DFT results

Calculations on F6Li2Sn (#162) with DFT-r2SCAN yield a mean Bader charge (Li) of 0.92 e, a mean Bader charge (Sn) of 2.86 e and a mean Bader charge (F) of -0.78 e.
With DFT-r2SCAN, we obtain for Al3Pt2Zn (#26) a mean Bader charge (Pt) of -3.10 e, a mean Bader charge (Zn) of 0.30 e and a mean Bader charge (Al) of 1.97 e.
Calculations on SiTa (#71) with DFT-r2SCAN yield a mean Bader charge (Ta) of 0.91 e and a mean Bader charge (Si) of -0.91 e.
Calculations on Pd2Ti2Zn (#127) with DFT-r2SCAN yield a mean Bader charge (Ti) of 1.45 e, a mean Bader charge (Pd) of -1.38 e and a mean Bader charge (Zn) of -0.13 e.
Calculations on B4FeNb5Ru10 (#83) with DFT-r2SCAN yield a mean Bader charge (Nb) of 1.35 e, a mean Bader charge (Fe) of 0.50 e, a mean Bader charge (Ru) of -0.61 e and a mean Bader charge (B) of -0.28 e.
With r²SCAN+rVV10, we obtain for Br4Cl2Fr2Po (#139) a mean Bader charge (Fr) of 0.87 e, a mean Bader charge (Po) of 1.76 e, a mean Bader charge (Br) of -0.56 e and a mean Bader charge (Cl) of -0.64 e.
Calculations on Ag2O10UW2 (#62) with DFT-r2SCAN yield a mean Bader charge (Ag) of 0.81 e, a mean Bader charge (U) of 3.03 e, a mean Bader charge (W) of 3.08 e and a mean Bader charge (O) of -1.08 e.
Calculations on FeTi4S8 (C2/m) with DFT-r2SCAN yield a mean Bader charge (Fe) of 1.07 e, a mean Bader charge (Ti) of 1.79 e and a mean Bader charge (S) of -1.03 e.